DFT (r2SCAN) predicts that B2 AuYb has a nearest neighbours (Yb–Au) of 3.08 Å.
DFT (r2SCAN) predicts that BiRhAs [P21/c] has a nearest neighbours (Rh–As) of 2.44 Å and a nearest neighbours (Rh–Bi) of 2.75 Å.
DFT (r2SCAN) predicts that Tl2Hg2RhO6 [C2/m] has a nearest neighbours (Rh–O) of 2.00 Å, a nearest neighbours (Hg–O) of 2.08 Å and a nearest neighbours (Tl–O) of 2.30 Å.
DFT (r2SCAN) gives Ga2SrSi2O8 [C2/c] a nearest neighbours (Si–O) of 1.61 Å, a nearest neighbours (Ga–O) of 1.80 Å and a nearest neighbours (Sr–O) of 2.44 Å.
DFT (r2SCAN) predicts that Pt2Pd3Fe [P21/m] has a nearest neighbours (Fe–Pt) of 2.66 Å, a nearest neighbours (Fe–Pd) of 2.68 Å and a nearest neighbours (Pd–Pd) of 2.68 Å.
DFT (r2SCAN) predicts that Fe2Mo2Y [I4/mmm] has a nearest neighbours (Mo–Fe) of 2.41 Å and a nearest neighbours (Y–Fe) of 3.18 Å.
r²SCAN+rVV10 predicts that C14H19N3O3 [P-1] has a nearest neighbours (H–O) of 1.00 Å, a nearest neighbours (H–N) of 1.01 Å, a nearest neighbours (C–H) of 1.08 Å, a nearest neighbours (C–O) of 1.22 Å, a nearest neighbours (C–N) of 1.33 Å and a nearest neighbours (C–C) of 1.39 Å.
r²SCAN+rVV10 predicts that La2SbS [P-3m1] has a nearest neighbours (La–S) of 2.98 Å and a nearest neighbours (La–Sb) of 3.18 Å.
DFT (r2SCAN) predicts that CsRb(BH4)2 [R-3m] has a nearest neighbours (B–H) of 1.23 Å, a nearest neighbours (Rb–H) of 2.97 Å and a nearest neighbours (Cs–H) of 3.07 Å.
DFT (r2SCAN) predicts that RhSbTe [Pca21] has a nearest neighbours (Rh–Sb) of 2.65 Å and a nearest neighbours (Rh–Te) of 2.69 Å.
DFT (r2SCAN) predicts that AlTa4Ge [I422] has a nearest neighbours (Al–Ge) of 2.56 Å and a nearest neighbours (Ta–Al) of 2.69 Å.
r²SCAN+rVV10 gives TiCs2Se3 [C2/m] a nearest neighbours (Ti–Se) of 2.33 Å and a nearest neighbours (Cs–Se) of 3.56 Å.
DFT (r2SCAN) predicts that Zn3AuAg4 [Pmm2] has a nearest neighbours (Zn–Zn) of 2.55 Å, a nearest neighbours (Au–Zn) of 2.59 Å and a nearest neighbours (Ag–Zn) of 2.64 Å.
DFT (r2SCAN) gives Li2CeSmSe4 [P2/m] a nearest neighbours (Li–Se) of 2.87 Å, a nearest neighbours (Sm–Se) of 2.92 Å and a nearest neighbours (Ce–Se) of 2.96 Å.
DFT (r2SCAN) predicts that Ti2NH [P3m1] has a nearest neighbours (Ti–H) of 1.82 Å and a nearest neighbours (Ti–N) of 2.08 Å.
r²SCAN+rVV10 predicts that ThK2Cl6 [P21/c] has a nearest neighbours (Th–Cl) of 2.68 Å and a nearest neighbours (K–Cl) of 3.14 Å.
DFT (r2SCAN) gives double perovskite InLiK2F6 a nearest neighbours (Li–F) of 2.03 Å, a nearest neighbours (In–F) of 2.07 Å and a nearest neighbours (K–F) of 2.90 Å.
DFT (r2SCAN) gives AlMn4Ta3 [P4/mmm] a nearest neighbours (Ta–Mn) of 2.63 Å and a nearest neighbours (Mn–Al) of 2.66 Å.
DFT (r2SCAN) predicts that CaSc2Zn6 [P6/mmm] has a nearest neighbours (Zn–Zn) of 2.45 Å, a nearest neighbours (Sc–Zn) of 3.00 Å and a nearest neighbours (Ca–Zn) of 3.05 Å.
r²SCAN+rVV10 gives LiK2PSe4 [Fddd] a nearest neighbours (P–Se) of 2.21 Å, a nearest neighbours (Li–Se) of 2.50 Å and a nearest neighbours (K–Se) of 3.37 Å.
r²SCAN+rVV10 predicts that Sr8ON4 [F-43m] has a nearest neighbours (Sr–O) of 2.52 Å and a nearest neighbours (Sr–N) of 2.55 Å.
DFT (r2SCAN) predicts that In3Pt2NiMg3 [P-62m] has a nearest neighbours (Ni–In) of 2.60 Å, a nearest neighbours (Pt–In) of 2.79 Å and a nearest neighbours (Mg–Pt) of 2.84 Å.
DFT (r2SCAN) predicts that Al2ZnPtSr [I4mm] has a nearest neighbours (Pt–Al) of 2.51 Å, a nearest neighbours (Pt–Zn) of 2.62 Å and a nearest neighbours (Sr–Zn) of 3.25 Å.
DFT (r2SCAN) predicts that MnAgAu2 [I-4m2] has a nearest neighbours (Ag–Au) of 2.86 Å and a nearest neighbours (Mn–Au) of 2.86 Å.